Computed values

Formula; Case; Theory; Remark; Result
Si-N bond breaking by H₃PO₄(aq) in SiCN modeled as a Si(NH₂)₃-NHSi(CH₃)₃ cluster; explicit solvation by 3 further H2O, 1 mol dm⁻³ etchant, by an associative mechanism; LC-ωPBE-D3(BJ)/SMD//B3LYP-D4; this method missed its lab check; "ΔG of adduct intermediate IM4 with respect to the separate reactants at 25 °C -71.3 kJ mol⁻¹; TS5 Gibbs free energy w.r.t. reactants at infinite separation (H transfer, 25 °C) -62.4 kJ mol⁻¹; Gibbs energy change from the separated reactants to the fifth intermediate (adduct) at 25 °C -67.4 kJ mol⁻¹; Gibbs energy of the sixth transition state relative to the separated reactants (Si-O forms, 25 °C) -39.6 kJ/mol; Gibbs free energy of intermediate 6 (adduct) relative to the separated reactants at 25 °C -100.4 kJ mol⁻¹; Gibbs energy of the seventh transition state relative to the separated reactants (H transfer, 25 °C) -71.8 kJ/mol"
aqueous cleavage of the Si-O bond of Si(OH)3-OAl(OH)3⁻ (a cluster model of a silicate of Al) by HF with H3O⁺; 3 more waters included explicitly, 1 mol dm⁻³ etchant with its components already associated, proceeds associatively; ωB97M-V/C-PCM//B3LYP-D4; "this method missed its lab check; includes the metal's uptake of water; the metal may hold too few waters; forms with a further bridge, which can be much lower, were left out"; "ΔG of adduct intermediate IM4 with respect to the separate reactants at 25 °C -37.5 kJ mol⁻¹; G_rel of the 5th TS (Si-O bond scission, T = 25 °C, referenced to separated reactants) -30.5 kJ mol⁻¹; product-complex free energy at 25 °C, referenced to the free reactants -44.8 kJ mol⁻¹"
splitting in aqueous solution, by the F⁻ anion with the NH₄⁺ cation, of the Si–N bond in the Si(NH₂)₂(OH)-NHSiH₃ cluster used to model silicon nitride; 3 more waters included explicitly, 1 mol dm⁻³ etchant with its components already associated, proceeds associatively; LC-ωPBE-D3(BJ)/SMD//B3LYP-D4; this method missed its lab check; "ΔG of adduct intermediate IM4 with respect to the separate reactants at 25 °C 17.7 kJ mol⁻¹; G_rel of the 5th TS (Si-N bond scission, T = 25 °C, referenced to separated reactants) 31.3 kJ mol⁻¹; product-complex free energy at 25 °C, referenced to the free reactants -29.3 kJ mol⁻¹"
Ge–O bond breaking by HF(aq) in the oxide of SiGe modeled as a Ge(OH)₂F-OSiH₃ cluster; explicit solvation by 3 further H2O, 1 mol dm⁻³ etchant, by an associative mechanism; PBE0-D3(BJ)/SMD//B3LYP-D4; this method missed its lab check; "ΔG of adduct intermediate IM4 with respect to the separate reactants at 25 °C 35.2 kJ mol⁻¹; G_rel of the 5th TS (Ge-O bond scission, T = 25 °C, referenced to separated reactants) 38.5 kJ mol⁻¹; product-complex free energy at 25 °C, referenced to the free reactants 12.0 kJ mol⁻¹"